First-principles data

When CF3COOH adsorbed on bare Co(0001) (coverage 1.19 per nm², intact) is calculated with vdW-DF2, the shortest adsorbate–surface C–Co distance is 1.99 Å.